Calculated properties

Calculations on cubic perovskite lead metastannate with rSCAN (remark: doubtful) yield a directional harmonic mean hole mass ⟨1/m$_{h}$*⟩⁻¹ of 1.481 mₑ.
With DFT-PBE, we obtain for cubic scandium sesquioxide (+2.25% shear strain between [001] and [110]) a directional harmonic mean hole mass ⟨1/m$_{h}$*⟩⁻¹ of 1.658 mₑ, a ΔE vs. the undeformed cell of 1.585 meV/atom and a shear stress σ$_{s}$ of 1.895 GPa.
With DFT-PBEsol, we obtain for ordered In$_{0.5}$Ga$_{1.5}$O$_{3}$ [No. 8] (-1% biaxial strain in the (010) plane) (remark: doubtful) a directional harmonic mean hole mass ⟨1/m$_{h}$*⟩⁻¹ of 3.024 mₑ.
Calculations on ordered Sn$_{0.75}$Si$_{0.25}$O$_{2}$ [No. 65] with AM05 yield a directional harmonic mean hole mass ⟨1/m$_{h}$*⟩⁻¹ of 1.542 mₑ.